AgPd11Cu4B2 in Pm, well-separated dopants by r²SCAN => minimum distance between the two silver atoms 5.066 Å
Hf8AgAu7In8 in P-4m2, far pair by HSE06 => minimum distance between the two silver atoms 6.435 Å